Calculated properties

When BaPd(IO₃)₄ in P1, #1 is calculated with RPBE (remark: it relaxed far from the starting structure), the E_f is -0.5 eV/atom.